DFT results

SbI₂F in P1̄ | r2SCAN+rVV10 | calculated bandgap: 2.33 eV
CsRbCu₄F₁₂ in C2 | r2SCAN+U+rVV10 | calculated bandgap: 0.85 eV